| Formula | Case | Functional | Remark | Electronic contribution to the mean static polarizability [Å³] |
|---|---|---|---|---|
| gaseous CrO2(NEtMe)2 | name: bis(ethylmethylamido)dioxochromium | ωB97M-V without VV10//ωB97X-D3(BJ) | not checked against measurements | 20.8 |
| gaseous BBr3(NHMe2) | name: tribromo(dimethylamine)boron | ωB97M-V without VV10//ωB97X-D3(BJ) | not checked against measurements | 16.7 |